Calculated properties

α-cristobalite SiO2(101) with 4.9 single silanols per nm², N atom (in a molecule with no bond to the surface; bonded to 2 C and Zr; accepting an H bond from O; one of 3 alike) of intact adsorbed ZrCp(NMe2)3, coverage 0.61 per nm² by PBEsol ΔSCF on r²SCAN+rVV10 geometries (remark: not checked against measurements; at best metastable, as a reacted form is lower) -> N 1s core-level shift (CLS) vs. gas-phase CpZr(NMe2)3 N bonded to 2 C and Zr, mean of 3 alike atoms 0.73 eV
HNMe2 adsorbed on bare amorphous HfO2, molecularly adsorbed at 0.84 per nm² by r²SCAN+rVV10 (remark: not checked against measurements; one small patch, and a learned potential made the glass) -> adsorption energy, defined as E(adsorbate/surface) − E(surface) − E(free adsorbate) -2.03 eV
Ru(0001) slab with an ordered (2×2) overlayer of O adatoms in threefold hcp positions (¼ monolayer), Mo atom (bonded to 4 N, and to O and Ru of the surface) of intact adsorbed Mo(NtBu)2(NMe2)2, 0.57 nm⁻² coverage by r²SCAN ΔSCF on r²SCAN+rVV10 geometries (remark: not checked against measurements; less sure for a transition metal in a compound) -> core-level Mo 3d5/2 binding-energy shift (relative to Mo bonded to 4 N in gaseous Mo(NtBu)2(NMe2)2, after adding the adsorbate-free surface's work function) -0.59 eV, initial-state part of the Mo 3d5/2 shift (relative to Mo bonded to 4 N in gaseous Mo(NtBu)2(NMe2)2, after adding the adsorbate-free surface's work function) 2.40 eV, final-state (screening) part of the Mo 3d5/2 shift (relative to Mo bonded to 4 N in gaseous Mo(NtBu)2(NMe2)2, after adding the adsorbate-free surface's work function) -2.99 eV
CCHCHCCHC adsorbed on the Al/Ru termination of RuAl(110) by optB88-vdW//rev-vdW-DF2 (remark: the same calculation in rev-vdW-DF2 missed its lab check) -> formation energy referenced to gas-phase CH4 and H2 6.72 eV
Si-I, Cr_i-B_Si pair, charge +1, Cs but nearly C3v symmetry, atom: the defect's B, with 4 Si and 1 Cr as neighbours by r2SCAN meta-GGA (remark: a nearby empty level may soften the modes too much) -> largest principal self-force constant with all other atoms frozen 15.5 eV/Å², self-force constant along the middle principal axis with the rest of the lattice frozen 9.03 eV/Å², on-site force constant along the softest direction (all other atoms fixed) 8.06 eV/Å²
Hf1 O4 Zr1 in No. 7, Ti_Hf-F_O pair, polar orthorhombic phase, Hf and Zr in alternate (001) planes, charge -1, spin 1, on the O site with 2 Hf and 1 Zr at a mean 2.11 Å, about C1 symmetry, nucleus: Zr with 7 O at 2.05 to 2.26 Å, 3.89 Å from the atom with the most spin by HSE06 hybrid DFT (remark: hardly checked against measurements for such a metal; the isotropic part is numerically unsure by about 3 MHz; the isotropic part lacks core polarization) -> isotropic hyperfine parameter a for zirconium-91 -0.95 MHz
zinc-blende GaP in F-43m, Si on Ga's site next to a vacancy of Ga, charge 0, spin 1, about Cs symmetry, nucleus: P with 3 Ga at 2.35 Å, with the most spin, mean of 2 alike by HSE06 hybrid DFT (remark: the isotropic part lacks core polarization) -> ³¹P HFC A_xx (principal value of smallest magnitude) 128 MHz, intermediate-magnitude principal value of the ³¹P hyperfine tensor 131 MHz, largest-magnitude principal value of the ³¹P hyperfine tensor 436 MHz
OH⁻-induced cleavage of the Si-C bond of SiF3-C2H5 in water (cluster model of an as-deposited or plasma-treated low-k film), associative pathway, 3 additional explicit waters, etchant concentration 1 mol/L by DLPNO-CCSD(T)/CBS//B3LYP-D4 plus ωB97M-V/SMD solvation (remark: this method missed its lab check) -> Gibbs free energy of the reactant complex relative to the separated reactants at 25 °C 36.2 kJ/mol, free energy of TS1 (Si–O formation with H transfer) relative to the isolated reactants at 25 °C 38.0 kJ/mol, ΔG of the adduct intermediate with respect to the separate reactants at 25 °C -42.4 kJ/mol, relative Gibbs free energy of transition state 2 vs. separated reactants, Si–O bond forming, Si–C bond breaking and H transfer, at 25 °C 107.3 kJ/mol, relative free energy of the product complex (PC) at 25 °C, with the sum of the isolated reactants set to zero -152.8 kJ/mol
MgSiO3 with an amorphous structure, one H2O molecule, min.-energy site, 1 cell, d(center–nearest atom) = 1.61 Å in pristine glass, min. contact d(H···O) = 1.29 Å by r²SCAN+rVV10 (remark: not checked against measurements; a learned potential made the glass; bonds of the glass change; for the intact gas, which may also react with the glass) -> E(host + dissolved gas) − E(host) − E(free gas) -1.58 eV, ZPE correction to the solution energy 0.08 eV
low-density a-InGaZnO4 (ρ = 5.53 g/cm³), H atom (neighbours Ga at 1.68 Å (which has 3 O), In at 1.92 Å (4 O); nearest O at 2.67 and 2.71 Å) at an O vacancy with one H 3.2 Å away (charge 0; as H on metal; the missing O was bonded to 3 In and 1 Ga; the metals nearest to the vacant site are In at 1.9 Å, Zn at 2.1 Å, In at 2.3 Å, Ga at 3.0 Å and Ga at 3.5 Å) by r2SCAN meta-GGA (remark: a learned potential made the glass; this form is never the stable one in HSE06) -> s-orbital spin population in the atom's PAW sphere 0.002 electrons
4H-SiC, Au_Si defect, 4H polytype, charge +1, spin 1, on the hexagonal site of Si, about Cs symmetry, nucleus: Au with 4 C at 2.09 to 2.14 Å, part of the defect, 2.14 Å from the atom with the most spin by PBEsol on HSE06 geometries (remark: the ground state is unsure) -> spin-up minus spin-down electron count in the atom's Voronoi cell 0.370 electrons
gas-phase reaction WOCl4 + PH3 → WO(PH2)Cl3 + HCl by ωB97M-V//ωB97X-D3(BJ) (remark: this method missed its lab check on activation energies) -> activation enthalpy ΔH‡ at 298 K for the singlet pathway from isolated reactants 71.3 kJ/mol
surface reaction Al(CH3)F2_ads → Al(CH3)F_ads + F_ads on single-crystal Pt(111) by r²SCAN+rVV10//rev-vdW-DF2 (remark: the same calculation in rev-vdW-DF2 missed its lab check; a bond is so stretched that an adsorbate may be little more than its pieces; the top lies below the separated reactants or products) -> forward barrier E_a,fwd, referenced to the adsorbed reactant 1.32 eV
Ga-Zn-O in the amorphous phase (Ga:Zn at. ratio 5:1), Ga atom (bonded to 5 O; 3.77 Å from the defect) at an O vacancy holding two H (charge 0; as two H on metals; the missing O was bonded to 3 Ga; nearest metals Ga at 1.8 Å, Ga at 2.1 Å, Ga at 2.2 Å, Ga at 3.1 Å and Zn at 3.4 Å) by LAK on r²SCAN geometries (remark: such values missed their lab check; a learned potential made the glass) -> ⁷¹Ga C_Q -20.9 MHz
clean GaSb(110), reaction Bi (adatom) + Sb (top layer) → Bi (top layer) + Sb (adatom) (incorporation of an adatom), 1.58 nm² cell by r²SCAN+rVV10 -> ⟨r⟩ of the Bi–host bonds with Bi in the adatom position 3.25 Å, avg. Bi-host bond distance (top-layer site) 2.76 Å
Ta4N5 in I4/m, Os migration by the interstitial mechanism by r2SCAN meta-GGA -> Bader atomic charge of osmium in the transition-state configuration 0.11 e, magnetic moment of Os at the transition state 0 μB, relaxation volume at the saddle point 18.7 Å³, minimum Os-N distance at the transition state 1.91 Å
bare Ni(111), ordered monolayer of the phosphonic acid C11H25O3P (R-PO(OH)2 → RPO3H* + ½ H2, R = undecyl), 3.21 molecules per nm², 1 per cell by rev-vdW-DF2 (remark: this kind of calculation missed its lab check) -> coating thickness t (highest atom of the surface before coating to highest atom of the monolayer, H ignored) 11.2 Å
Pd2Al3 in P-3m1, free-standing 0.64 nm diameter [10-10] nanowire, 15 atoms per repeat, as Al9Pd6 by r2SCAN meta-GGA (remark: not checked against measurements; partly reconstructed from the ideal cut) -> excess energy with respect to bulk at 0 K 1.019 eV per atom, surface excess energy based on nominal area at 0 K 1.66 J m⁻²
elementary step SiHCl3* → SiCl3* + H* on the Si termination of tetragonal MoSi2(112) at 6.5 nm⁻² Br precoverage, surface cell area 1.24 nm² by RPBE//rev-vdW-DF2 (remark: the surface itself rearranges; the layer rearranges into a lower form than its reference; the layer has a lower arrangement that the search missed; counts from the reactant's rearranged layer; the top may be too high, as its layer is in a higher form than the reactant's; the reactant is unbound in this method, so this means little) -> forward barrier E_a,fwd, referenced to the adsorbed reactant 2.67 eV
dissociation of adsorbed HCl into Cl* and H* on Rh(211) at a Cl precoverage of 5.6 nm⁻², surface cell area 1.07 nm² by RPBE//rev-vdW-DF2 (remark: any barrier to entering the layer is left out) -> transition-state energy relative to the gas-phase reactant 0.34 eV
In-Ga-O in the amorphous phase (In:Ga at. ratio 1:2), Ga atom (with a share of the trapped electrons; neighbours O at 1.83, 1.90 and 1.96 Å; nearest metal Ga at 2.41 Å; 2.01 Å from the defect) at an O vacancy (charge 0; the missing O was bonded to 3 Ga; nearest metals Ga at 1.6 Å, Ga at 2.0 Å, Ga at 2.1 Å, In at 3.3 Å and Ga at 3.4 Å) by r2SCAN meta-GGA (remark: a learned potential made the glass; includes a lasting rearrangement of the glass) -> change in s-orbital occupation in the atomic sphere relative to the same atom in the defect-free structure 0.10
SiO2/Si(001) interface at a compressive biaxial strain of 1.5%, Si atom (bonded to 3 Si at 2.34 to 2.40 Å; 3.5 Å from the defect's centre; 7.6 Å into the Si from the interface) at a Si vacancy (charge -2; 7.7 Å into the Si from the interface) in a stack by PBEsol ΔSCF on HSE06 geometries (remark: atoms' shifts narrowly missed their lab check; one small model of the interface; the frozen core made Si's shifts 12% too large in test molecules) -> Si 2p core-level binding-energy shift ΔE_B from the average peak position inside the pristine silicon -0.89 eV, Si 2p ΔBE (initial-state part, ref. mean BE inside the Si without the defect) -0.72 eV, core-hole relaxation contribution to the Si 2p photoelectron binding-energy shift, with zero at the mean line inside the defect-free silicon -0.17 eV
α-phase Al2O3(0001), bare before modification, O replaced by 2 Cl, 2.9 per nm², recoil ejection of AlCl from the surface, kick along the outward normal to the group fragment of 1 Al and 1 Cl as a whole with ligands that it shared with its neighbours, which has 3 Al-O and 1 Cl-Al bonds to the surface and whose Al lies 2.31 Å below the highest atom, 1.37 nm² cell at 0 K, one trajectory after a recoil of 22.56 eV by r²SCAN molecular dynamics -> rise of the fragment of 1 Al and 1 Cl (at 6.5 fs) 0.53 Å, rise of the fragment of 1 Al and 1 Cl (at 13.23 fs) 1.04 Å, rise of the fragment of 1 Al and 1 Cl (at 20.39 fs) 1.52 Å, rise of the fragment of 1 Al and 1 Cl (at 29.53 fs) 2.05 Å, rise of the fragment of 1 Al and 1 Cl (at 39.61 fs) 2.56 Å, rise of the fragment of 1 Al and 1 Cl (at 50.59 fs) 3.07 Å
post-reaction complex of the gas-phase protolysis HfF3I + HI → HfF2I2 + HF, spin multiplicity 1 by ωB97X-D3(BJ) -> H–F distance (bond formed in the reaction) 0.95 Å, bond order (Mayer) of the H–F bond formed on going from reactants to products 0.87
silicon nitride Si-N scission by OH⁻ with N(CH3)4⁺ (aqueous, cluster model Si(NH2)(OH)2-NH2), explicit solvation by 3 extra waters, 1 molar etchant in preassociated form, associative channel by ωB97M-V/SMD//B3LYP-D4 (remark: this method missed its lab check; in ωB97M-V/SMD it lies below a neighboring minimum, so is no barrier from that side) -> ΔG‡ for Si-N cleavage with H transfer via TS3 measured from the separated reactants at 25 °C 3.5 kJ/mol
amorphous In-Ga-Zn oxide (In:Ga:Zn = 10:1:1), O atom (bonded to 3 In; 3.67 Å from the defect) at interstitial H (charge -1; as a hydroxyl; nearest metals In at 2.4 Å, In at 2.5 Å, In at 2.7 Å, In at 2.9 Å and Ga at 3.2 Å) by HSE06 on r²SCAN geometries (remark: such values missed their lab check; a learned potential made the glass; it may ionize in a larger cell; metals trap two of the electrons, and in HSE06 such forms are almost never as stable as charge +1; includes a lasting rearrangement of the glass) -> C_Q(¹⁷O) 4.23 MHz
wurtzite AlN, C_N-Be_Al pair, charge +1, spin 1/2, about Cs symmetry, nucleus: Al with 3 N at 1.86 to 1.88 Å and 1 C at 1.94 Å, 1.94 Å from the atom with the most spin by DD-PBE0 on HSE06 geometries (remark: this charge is never the stable one; the isotropic part lacks core polarization) -> ²⁷Al Fermi contact coupling A_iso -20.9 MHz, axial part b of the aluminum-27 hyperfine interaction (A∥ = A_iso + 2b) -0.45 MHz
Si0.5Ge0.5(100)-(2×1), with one H on each dimer atom, etch step (*Ge)(*Si)GeH2 → the surface without it + GeH2(g) (GeH2 leaving; once the site has reacted with 1 H2), at the Ge that starts bonded to H at 1.53, H at 1.54, Si at 2.39 and Ge at 2.43 Å, whose 2.39 Å bond breaks, whose 2.43 Å bond breaks, 1.22 nm² cell by HSE06-D3(BJ)//r²SCAN+rVV10 with a ωB97M-V cluster correction (remark: r2SCAN+rVV10 missed its lab check on desorption; one random arrangement of the alloy) -> ΔE_rxn (to separated products) 4.24 eV
B1 MgO, Sc_Mg-F_O pair, most stable geometry for each charge state by r2SCAN meta-GGA (remark: the supercell may bias an open shell's anisotropy; not checked against measurements) -> minimum dE_f/dε over defect orientations for biaxial tensile strain in the (001) plane, q = +1, E_F at the VBM -137 meV/%, max. slope of formation energy vs. (001) biaxial tensile strain across orientational variants of the defect, q = +1, E_F = VBM -90 meV/%, minimum ∂E_form/∂ε over orientations, uniaxial tension along [110] with lateral relaxation, charge state +1, Fermi level at E_v -65 meV/%, max ∂E_form/∂ε for [110] uniaxial stress, tension positive, maximum taken over orientations, charge state q = +1, ε_F = VBM -43 meV/%
amorphous In-Ga-Zn oxide (In:Ga:Zn = 3:1:1), Zn atom (bonded to 4 O; 2.15 Å from the defect) at an O vacancy (charge +2; the missing O was bonded to 2 In and 2 Zn; nearest metals Zn at 2.1 Å, In at 2.2 Å, In at 2.4 Å, Zn at 3.1 Å and In at 3.8 Å) by HSE06 on r²SCAN geometries (remark: such values missed their lab check; a learned potential made the glass) -> ⁶⁷Zn quadrupole coupling C_Q (eQV_zz/h) 27.2 MHz
clean (100)-oriented TiN surface, C atom (bonded to 2 H and 2 F) of intact adsorbed CH2F2, 0.86 nm⁻² coverage by r²SCAN ΔSCF on r²SCAN+rVV10 geometries (remark: not checked against measurements; the hole is probably overscreened in this small cell) -> C 1s CLS (reference: C bonded to 2 H and 2 F in CH2F2 gas, adsorbate-free surface WF added) -2.68 eV, final-state (screening) part of the C 1s shift (relative to C bonded to 2 H and 2 F in gaseous CH2F2, after adding the adsorbate-free surface's work function) -3.44 eV
gaseous Pt(OH)(dmap), name: (1-dimethylamino-2-propoxo)(hydroxo)platinum by ωB97X-D3(BJ) -> Pt Hirshfeld charge 0.27 e, total Hirshfeld charge on the hydroxido ligand -0.26 e, Hirshfeld charge on the 1-dimethylamino-2-propoxo ligand -0.01 e